1. Bi2S3 [#12]: r2SCAN + SOC valence spin splitting 0.00 meV, valence spin splitting coefficient α 0.00 eV Å, conduction spin splitting 0.00 meV, conduction spin splitting coefficient α 0.00 eV Å
2. Ni5TiSi [#123]: r2SCAN interband ε2 (0.5 eV) 15, interband ε2 (0.75 eV) 20, interband ε2 (1 eV) 30, interband ε2 (1.25 eV) 47, interband ε2 (1.5 eV) 47, interband ε2 (2 eV) 41
3. InRuY2 [#123]: r2SCAN resistivity times mean free path along worst axis 21.2 ×10⁻¹⁶ Ω m²
4. SnBaLi2Te4 [#121]: HSE06 theoretical band gap 1.22 eV
5. Pt6RhSc [#123]: r2SCAN mean Bader charge (Sc) 1.71 e, mean Bader charge (Rh) 0.30 e, mean Bader charge (Pt) -0.34 e
6. PtPd2Mg5 [#55]: r2SCAN colour CIELAB (L*) 86, colour CIELAB (a*) 0.00, colour CIELAB (b*) 8, colour CIELAB (C*) 8
7. MnCu3S4 [#121]: r2SCAN mean Bader charge (Cu) 0.65 e, mean Bader charge (Mn) 1.23 e, mean Bader charge (S) -0.79 e
8. FeZrC [#189]: r2SCAN electrons per atom (filled shells, Zr 4d) 3.0, band centre from the Fermi level (filled shells, Zr 4d) -3.14 eV, electrons per atom (filled shells, Fe 3d) 6.8, band centre from the Fermi level (filled shells, Fe 3d) -2.20 eV, electrons per atom (filled shells, C 2p) 3.4, band centre from the Fermi level (filled shells, C 2p) -3.89 eV